Crystal & System & Method & Remark & Average defect-induced change in the initial-state O 1s binding energy of the same atoms [eV] \\
\hline
a-GaZnO (Ga:Zn = 1:1) & 10 O atoms (those within 4 Å of the defect) at an O vacancy (charge +2; the missing O was bonded to 2 Ga and 1 Zn; nearest metals Ga at 1.8 Å, Zn at 2.5 Å, Ga at 2.6 Å, Ga at 2.7 Å and Ga at 3.4 Å) & r2SCAN meta-GGA & not checked against measurements; a learned potential made the glass; includes a lasting rearrangement of the glass; without the cell's charged background, about 0.2 eV higher per unit of positive charge & 0.24 \\